{"compound": "Ba2Mg0.75Zn0.25TeO6", "space_group": "Fm-3m", "system": "disordered solid solution", "method": "DFT (r2SCAN)", "average magnesium–oxygen nearest-neighbour (NN) separation [Å]": 2.13, "average zinc–oxygen nearest-neighbour (NN) separation [Å]": 2.13}
{"compound": "Ti(O0.9375Se0.0625)2", "space_group": "Pbca", "system": "disordered solid solution", "method": "DFT (r2SCAN)", "average titanium–oxygen nearest-neighbour (NN) separation [Å]": 2.00, "average titanium–selenium nearest-neighbour (NN) separation [Å]": 2.41}
{"compound": "Ba0.5Ca0.5Al4", "space_group": "I4/mmm", "system": "disordered solid solution", "method": "DFT (r2SCAN)", "average barium–aluminum nearest-neighbour (NN) separation [Å]": 3.52, "average calcium–aluminum nearest-neighbour (NN) separation [Å]": 3.48}
{"compound": "Sb2S1.875Se1.125", "space_group": "Pnma", "system": "disordered solid solution", "method": "r²SCAN+rVV10", "average antimony–sulfur nearest-neighbour (NN) separation [Å]": 2.58, "average antimony–selenium nearest-neighbour (NN) separation [Å]": 2.70}
{"compound": "CuAl0.5In0.5S2", "space_group": "I-42d", "system": "disordered solid solution", "method": "DFT (r2SCAN)", "average aluminum–sulfur nearest-neighbour (NN) separation [Å]": 2.28, "average indium–sulfur nearest-neighbour (NN) separation [Å]": 2.47}
{"compound": "Nb0.222V0.778Si2", "space_group": "P6222", "system": "random alloy", "method": "DFT (r2SCAN)", "average niobium–silicon nearest-neighbour (NN) separation [Å]": 2.64, "average vanadium–silicon nearest-neighbour (NN) separation [Å]": 2.59}
{"compound": "W0.25Rh0.75O2", "space_group": "P42/mnm", "system": "disordered solid solution", "method": "r²SCAN+U", "average tungsten–oxygen nearest-neighbour (NN) separation [Å]": 1.95, "average rhodium–oxygen nearest-neighbour (NN) separation [Å]": 2.00}
{"compound": "(Sr0.35Ca0.65)2CuO3", "space_group": "Immm", "system": "disordered solid solution", "method": "DFT (r2SCAN)", "average strontium–oxygen nearest-neighbour (NN) separation [Å]": 2.55, "average calcium–oxygen nearest-neighbour (NN) separation [Å]": 2.48}